optB88-vdW gives L10 FeNi (remark: doubtful: it includes the strain energy of another functional's geometry) a ΔE relative to R-3m of -84.78 meV per atom. WC gives lithium nickelate (LiNiO2) [C2/m, No. 12] (remark: doubtful: it includes the strain energy of another functional's geometry) a ΔE relative to R-3m of -4.96 meV per atom. PBE+D3(BJ) gives 2H-gallium(III) antimonide (remark: doubtful: it includes the strain energy of another functional's geometry) a ΔE relative to R-3m of -245.4 meV per atom. PBE gives NaCoO2 [P-3m1] a ΔE relative to R-3m of 47.46 meV per atom. TPSS gives cadmium(II) chloride (CdCl2) [Fm-3m, No. 225] (remark: doubtful: it includes the strain energy of another functional's geometry) a ΔE relative to R-3m of 194.0 meV per atom. MACE-MPA-0 (machine-learned potential) gives elemental bismuth (Bi) [P4/nmm, No. 129] a ΔE relative to R-3m of 22.06 meV per atom. PET-OMat-S (machine-learned potential) gives ScAlN2 [I41/amd] a ΔE relative to R-3m of 40.64 meV per atom. r²SCAN+D4 gives calcium acetylide-II (remark: doubtful: it includes the strain energy of another functional's geometry) a ΔE relative to R-3m of -49.63 meV per atom.